Simulation summary

HoTe2O5Cl (P-1); r2SCAN+rVV10; ratio of bulk to shear moduli (K/G) 1.78; speed of longitudinal sound waves 3.33 km/s; shear wave velocity 1.89 km/s; mean acoustic wave velocity 2.10 km/s; Debye temperature 247 K; glass limit of κ_lat 0.62 W/m-K
lithium barium germanide (LiBa2Ge3) (Fddd); r2SCAN+SOC; SOC-corrected r2SCAN band gap 0.18 eV
barium indium fluoride (Ba2InF8) (C2/m); r2SCAN meta-GGA; CBM effective mass 6.40 m₀
Sc-Ru-Cu-In compound Sc4RuCu2In (R-3m); r2SCAN meta-GGA; mean Bader basin volume V_Bader of Sc 11.5 Å3; mean Bader basin volume V_Bader of Ru 28.2 Å3; mean Bader basin volume V_Bader of Cu 21.1 Å3; mean Bader basin volume V_Bader of In 28.8 Å3
rubidium scandium bismuth sulfide (Rb2Sc2Bi2S) (I4/mmm); HSE06 hybrid DFT; theoretical E_gap 0.00 eV
lautite (CuAsS) (Pnma); r2SCAN meta-GGA; principal EFG component V_zz at the Cu site 3.99 ×10²¹ V/m²; electric field gradient asymmetry η at the copper nucleus 0.41; magnitude of C_Q(Cu) 21.2 MHz; Cu NQR frequency ν_NQR (highest line) 10.9 MHz; principal EFG component V_zz at the As site -17.0 ×10²¹ V/m²; electric field gradient asymmetry η at the arsenic nucleus 0.57
calcium manganese pyrophosphate (P21/c); r2SCAN+U; principal EFG component V_zz at the Ca site 4.06 ×10²¹ V/m²; electric field gradient asymmetry η at the calcium nucleus 0.14; magnitude of C_Q(Ca) 4.00 MHz; Ca NQR frequency ν_NQR (highest line) 0.856 MHz; principal EFG component V_zz at the Mn site -2.25 ×10²¹ V/m²; electric field gradient asymmetry η at the manganese nucleus 0.80
ZrTiCoIr (F-43m); r2SCAN meta-GGA; Drude plasma energy ħΩ_p 3.85 eV; RMS Fermi velocity 3.83 ×10⁵ m/s; resistivity–mean free path product (ρλ) 13.6 ×10⁻¹⁶ Ω m²; transport spin polarization 24 %
CsWH2F8 (P-1); r2SCAN+U; magnetic polarization J 0.058 T
Ta2NiSe4S2 (C2/m); HSE06 hybrid DFT; theoretical E_gap 0.00 eV
Ir-Al compound Ir2Al9 (P21/c); r2SCAN meta-GGA; reflectance at 450 nm 57 %; reflectance at 550 nm 54 %; reflectance at 633 nm 55 %; reflectance at 650 nm 56 %
Fr2RbAsCl6 (Fm-3m); r2SCAN+rVV10; mean Bader basin volume V_Bader of Fr 46.4 Å3; mean Bader basin volume V_Bader of Rb 25.0 Å3; mean Bader basin volume V_Bader of As 13.6 Å3; mean Bader basin volume V_Bader of Cl 34.3 Å3